Simulation summary

Task: estimate the r2SCAN+rVV10//rev-vdW-DF2 result for Br transfer from adsorbed SiBr3I to the Mo/Si-terminated tetragonal MoSi2(110) surface to give SiBr2I* and Br* (remark: the same calculation in rev-vdW-DF2 missed its lab check; the barrier may be too low, as DFT didn't follow the whole path).
Answer: intrinsic activation energy of the surface step, from the adsorbed reactant 0.31 eV and E_TS relative to the gas-phase reactant -2.29 eV

Task: estimate the rev-vdW-DF2 result for the bond scission of adsorbed CH3C(O)O that gives CH2C(O)O* and H* on platinum (111) (remark: this method missed its lab check).
Answer: intrinsic activation energy of the surface step, from the adsorbed reactant 1.46 eV

Q: What does optB88-vdW//rev-vdW-DF2 give for the dissociation of adsorbed SiF2CH3 into adsorbed CH3 and SiF2 on Ni/Si-terminated NiSi(010) (lattice parameters b < a < c) (remark: the same calculation in rev-vdW-DF2 missed its lab check)?
A: The intrinsic activation energy of the surface step, from the adsorbed reactant is 0.97 eV.

Task: estimate the rev-vdW-DF2 result for the surface reaction CCHCO_ads → CHC_ads + CO_ads over Ir(100) (remark: this method missed its lab check).
Answer: intrinsic activation energy of the surface step, from the adsorbed reactant 0.25 eV

Task: estimate the RPBE//rev-vdW-DF2 result for the elementary step CH3OH* → CH3O* + H* on Cl-covered Mo(110) with 5.3 preadsorbed Cl atoms per nm² (surface cell area 1.12 nm²) (remark: the layer rearranges into a higher form than its reference, and a lower one may exist).
Answer: intrinsic activation energy of the surface step, from the adsorbed reactant 0.68 eV, reverse activation barrier from the separately adsorbed products 1.55 eV and coverage-induced shift of the transition-state energy from its clean-surface value, both relative to the gas phase 0.59 eV

Task: estimate the r2SCAN+rVV10//rev-vdW-DF2 result for the reaction iPr-amd* → CH3CH(CH3)NC(CH3)NC(CH3)CH3* + H* on Al-terminated NiAl(100) (iPr-amd: N,N'-diisopropylacetamidinate) (remark: the same calculation in rev-vdW-DF2 missed its lab check).
Answer: intrinsic activation energy of the surface step, from the adsorbed reactant 0.64 eV

Task: estimate the optB88-vdW//rev-vdW-DF2 result for the reaction AlCpCl* → Al(Cp)* + Cl* on Al/Cu-terminated θ-CuAl2(101) (remark: the same calculation in rev-vdW-DF2 missed its lab check).
Answer: intrinsic activation energy of the surface step, from the adsorbed reactant 0.07 eV

Task: estimate the rev-vdW-DF2 result for the reaction SiH3I* → SiH2I* + H* on Co/Si-terminated CoSi2(110) (remark: this method missed its lab check; it probably has a faster way to split).
Answer: intrinsic activation energy of the surface step, from the adsorbed reactant 0.08 eV and E_TS relative to the gas-phase reactant -1.36 eV

Q: What does RPBE//rev-vdW-DF2 give for the reaction CH3NC(CH3)NCH2* → CH3NC(CH3)N* + CH2* on Sc/Si-terminated ScSi(010) (axes c < a < b)?
A: The intrinsic activation energy of the surface step, from the adsorbed reactant is 1.29 eV and the E_TS relative to the gas-phase reactant is -0.90 eV.

Task: estimate the r2SCAN+rVV10//rev-vdW-DF2 result for the reaction Ti(CH3)Cp2* → TiCp2* + CH3* on N/Ti-terminated TiN(100) (remark: the same calculation in rev-vdW-DF2 missed its lab check; the barrier may be far too high, as the path may not begin at the reactant's lowest pose).
Answer: intrinsic activation energy of the surface step, from the adsorbed reactant 1.33 eV

Task: estimate the rev-vdW-DF2 result for the reaction Hf(NH3)Br3* → Hf(HBr)(NH2)Br2* on Hf/N-terminated HfN(100) (remark: this method missed its lab check).
Answer: intrinsic activation energy of the surface step, from the adsorbed reactant 1.67 eV

Task: estimate the r2SCAN+rVV10//rev-vdW-DF2 result for the reaction Ti(CH3)2Cp2* → Ti(CH2)(CH3)Cp2* + H* on Si-terminated C54-TiSi2(111) precovered with 13.2 H per nm² (surface cell area 1.82 nm²) (remark: the same calculation in rev-vdW-DF2 missed its lab check on clean surfaces' barriers; the surface itself rearranges; the layer rearranges into a lower form than its reference; the layer has a lower arrangement that the search missed; the barrier may be too high, as the path starts above the reactants' lowest state; counts from the reactant's rearranged layer; the top may be too high, as its layer is in a higher form than the reactant's; the search may have missed a lower arrangement of the layer; may include a further rebuilding of the surface; only an estimate, as no saddle converged).
Answer: intrinsic activation energy of the surface step, from the adsorbed reactant 2.13 eV

Task: estimate the optB88-vdW//rev-vdW-DF2 result for AlH(CH3)* → Al(CH3)* + H* over the clean Al-terminated D023-ZrAl3(110) surface (remark: the same calculation in rev-vdW-DF2 missed its lab check).
Answer: intrinsic activation energy of the surface step, from the adsorbed reactant 0.26 eV

Task: estimate the optB88-vdW//rev-vdW-DF2 result for the reaction Ru(CH3C(O)CC(CH3)O)(acac)* → Ru(acac)* + CH3C(O)CC(CH3)O* on Al-terminated RuAl(100) (acac: acetylacetonate) (remark: the same calculation in rev-vdW-DF2 missed its lab check).
Answer: intrinsic activation energy of the surface step, from the adsorbed reactant 1.20 eV

Q: What does optB88-vdW//rev-vdW-DF2 give for NH2* → NH* + H* over Ru(10-15) with a NH precoverage of 8.9 per nm² (surface cell area 1.35 nm²) (remark: the same calculation in rev-vdW-DF2 missed its lab check on clean surfaces' barriers)?
A: The intrinsic activation energy of the surface step, from the adsorbed reactant is 1.68 eV and the coverage-induced shift of the transition-state energy from its clean-surface value, both relative to the gas phase is 1.09 eV.

Task: estimate the optB88-vdW//rev-vdW-DF2 result for the reaction Rh(CH3C(O)CHC(CH2)O)(C2H4)2* → Rh(C2H4)2* + CH3C(O)CHC(CH2)O* on Rh(100) (remark: the same calculation in rev-vdW-DF2 missed its lab check; the barrier may be too low, as DFT didn't follow the whole path; the saddle is mainly another motion than the bond's breaking).
Answer: intrinsic activation energy of the surface step, from the adsorbed reactant 0.54 eV

Task: estimate the optB88-vdW//rev-vdW-DF2 result for the reaction AlH2(N(CH3)2)* → AlH2* + N(CH3)2* on Al/Cu-terminated η2-CuAl(001) (axes b < c < a) (remark: the same calculation in rev-vdW-DF2 missed its lab check).
Answer: intrinsic activation energy of the surface step, from the adsorbed reactant 1.06 eV and E_TS relative to the gas-phase reactant -1.57 eV

Task: estimate the optB88-vdW//rev-vdW-DF2 result for the reaction Si3H8* → SiH3SiH2SiH2* + H* on Si-terminated tetragonal WSi2(112) precovered with 8.0 Cl per nm² (1.24 nm² cell) (remark: the same calculation in rev-vdW-DF2 missed its lab check on clean surfaces' barriers; the surface itself rearranges; the layer rearranges into a lower form than its reference; the layer has a lower arrangement that the search missed; counts from the reactant's rearranged layer; the top may be too high, as its layer is in a higher form than the reactant's; may include a further rebuilding of the surface).
Answer: intrinsic activation energy of the surface step, from the adsorbed reactant 0.96 eV

Q: What does r2SCAN+rVV10//rev-vdW-DF2 give for the reaction Al(CH3CH(CH2)CH3)2(CH2CHCH2)* → Al(CH3CH(CH2)CH3)(CH2CHCH2)* + CH3CH(CH2)CH3* on Al-terminated Ni2Al3(10-11) (remark: the same calculation in rev-vdW-DF2 missed its lab check; the barrier may be too low, as DFT didn't follow the whole path)?
A: The intrinsic activation energy of the surface step, from the adsorbed reactant is 0.33 eV and the E_TS relative to the gas-phase reactant is -2.21 eV.

Q: What does RPBE//rev-vdW-DF2 give for the reaction TaH3(NH3)Cp2* → TaH2(NH3)Cp2* + H* on N-terminated ε-TaN(10-11) (remark: an adsorbate's ring lies on the surface, and has nearly left its metal; a lower path, on which other bonds change too, may exist)?
A: The intrinsic activation energy of the surface step, from the adsorbed reactant is 0.37 eV.